DFT results

Compound & Symmetry & Method & Spin-orbit-induced spin splitting in the valence band [meV] & Spin-splitting coefficient αVB [eV Å] & Conduction-band spin splitting [meV] & Conduction band spin splitting parameter αc [eV Å] \\
\hline
triclinic O13 Sc2 Se5 & P-1, no. 2 & r²SCAN + SOC & 0.00 & 0.00 & 0.00 & 0.00 \\